Q: What does PBEsol+DMFT give for a (111) slab of Pd6Zn2B (ca. 9 Å thick, in the ordered crystal's own setting, outermost Pd sites occupied by Rh)?
A: The calculated band gap is 0.00 eV.

Q: What does PET-OMat-S (machine-learned potential) give for the (001) facet of Zr2Nb (No. 129) (11.3 Å thick film)?
A: The surface energy is 1.42 J/m².